First-principles data

Crystal  System  Method  Remark  Quadrupole coupling C_Q of ¹⁷O [MHz]
am-InGaZnO4  O atom (bonded to 1 In, 1 Ga and 2 Zn; 2.58 Å from the defect) at an O vacancy holding two H (charge 0; as two H on metals; the missing O was bonded to 3 In and 1 Zn; nearest metals Zn at 1.9 Å, In at 2.2 Å, In at 2.2 Å, In at 2.3 Å and Zn at 3.0 Å)  LAK on r2SCAN geometries  such values missed their lab check; a learned potential made the glass  3.31